DFT results

| Crystal | Case | Method | Remark | Segregation energy from a substitutional site in bulk Cu (negative if bound) [eV] |
|---|---|---|---|---|
| Mg solute atom at the [001] symmetric tilt Σ5 (210) grain boundary in face-centred cubic Cu | substitutional at a Cu site 1.7 Å from the GB plane, one solute per 0.86 nm² | r²SCAN | this method missed its lab check | -0.48 |